DFT results

NaBiHf2O6 in Fm-3m, on the lattice of NaBiTi2O6; r2SCAN; mean distance to the nearest neighbour: 2.093 Å; mean distance from the Hf site to its 6 nearest neighbours: 1.933 Å
Ta3Ga in Cmmm, lattice parameters set to V3Ga values; r2SCAN; mean distance to the nearest neighbour: 2.560 Å; mean distance from the Ta site to its 14 nearest neighbours: 2.803 Å